Calculated properties

PET-OMat-S (machine-learned potential) predicts that the Hf_Bi^× defect in BiHfPt (I4mm) (relative to the pure elements, supercell of 27 atoms) has a formation energy of -0.65 eV.
PBE+D3 gives a two-dimensional (2D) nanosheet of Ga2SeTe (P-3m1) (1 monolayer) (remark: doubtful) an ionization potential of 5.41 eV.
SevenNet-0 (machine-learned potential) predicts that L10 PdPt (P4/mmm) has an elastic Debye temperature of 228.6 K.
PET-OMat-S (machine-learned potential) predicts that CuSSeZn (P3m1) has a formation energy of -0.44 eV/atom.
PBEsol gives the (001) face of FeSi-type ruthenium monosilicide (P213) (film thickness 4.7 Å) a work function of 4.71 eV.
PBEsol predicts that the (101) face of Ba2Cu3LuO6 (P4/mmm) (film thickness 7.2 Å) has a density of states within about 0.2 eV of the Fermi level of 0.449 states/eV per atom.
GLLB-SC predicts that Cd4TeSSe2 (Cm) has an electron effective mass of 0.11 m_e.
HSEsol gives the (100) face of GeO4Si (P21) (film thickness 4.4 Å) a theoretical smallest direct gap of 6.248 eV.